Calculated properties

a-InGaZnO (In:Ga:Zn = 5:1:3), O vacancy (charge +1; the missing O was bonded to 1 Ga and 2 Zn; nearest metals Ga at 1.8 Å, Zn at 2.0 Å, Zn at 2.2 Å, In at 2.9 Å and Ga at 3.4 Å) by HSE06 hybrid DFT (remark: not checked against measurements; a learned potential made the glass) → energy relative to the mean of the two neighbouring charge states (positive if this form is never stable) 0.95 eV
amorphous Ga-Zn mixed oxide with a molar Ga-to-Zn ratio of 1:1, O vacancy (charge +1; the missing O was bonded to 2 Ga and 1 Zn; nearest metals Ga at 1.9 Å, Zn at 1.9 Å, Ga at 2.5 Å, Zn at 3.0 Å and Ga at 3.4 Å) by HSE06 hybrid DFT (remark: not checked against measurements; a learned potential made the glass) → energy relative to the mean of the two neighbouring charge states (positive if this form is never stable) 2.28 eV